Calculated properties

hafnium titanate (HfTiO4) [I-4m2], (100) facet, film 3.9 angstroms in thickness by r²SCAN → surface energy γ 0.8 J/m2
K4Br3Cl [Im-3m], neutral K vacancy, 32-atom cell, chemical potentials of the pure elements by GGA-PBEsol → defect formation energy 4.1 eV
NbMoCN [R3m] by GGA-PBE → electronic DOS in a window of about ±0.4 eV centered on the Fermi energy 0.421 states/eV per atom
MnP-type palladium monogermanide [Pnma], (010) facet, film 3.6 angstroms in thickness by GGA-PBE → electron work function 4.7 eV